Calculated properties

| Compound | Symmetry | Case | Theory | Remark | Result |
|---|---|---|---|---|---|
| tetragonal Rb$_2$CuAuCl$_2$Br$_4$(1 0 0) surface | I4/mmm | thickness t = 7.4 Å | r²SCAN+SOC | doubtful: it includes the strain energy of another functional's geometry | surface energy 0.14 J/m2 |
| orthorhombic SrS$_3$(0 1 0) surface | Aea2 | thickness t = 4.0 Å | HISS | - | valence band maximum below the vacuum level 5.60 eV |
| tetragonal RhPt$_4$Al$_5$(1 0 1) surface | P4/m | thickness t = 11.3 Å | r²SCAN | - | electron work function 4.64 eV |
| trigonal Cd$_2$SnS$_2$Se(11$\bar{2}$0) surface | P3m1 | thickness t = 4.0 Å | GGA-PBEsol | - | surface energy 0.25 J/m2 |
| hexagonal Ca$_2$Zn$_2$SiGe | P$\bar{6}$m2 | - | r²SCAN | - | cell length a 4.227 Å; unit-cell parameter c 8.271 Å; density 4.044 g cm⁻³; ⟨d$_{NN}$⟩ 2.691 Å; shortest nearest-neighbor distance 2.440 Å |
| monoclinic WAs$_2$ | C2/m | Re$_{W}$, site fraction 1/12 | r²SCAN | - | cell length a 9.062 Å; cell parameter along the b axis 3.348 Å; unit-cell parameter c 7.714 Å; mean distance between the dopant and its 11 nearest neighbours 2.804 Å; change in average atomic volume -0.258 % |
| Sc9Ga3O2 | P-3m1 | Zn substituting for Ga (site 2 of 2), 1 in 6 | HSE | - | energy of substitution 0.71 eV |
| CoPtNi4 | Cmmm | - | GGA-PBEsol | - | mean atomic volume 11.3 Å^3/atom |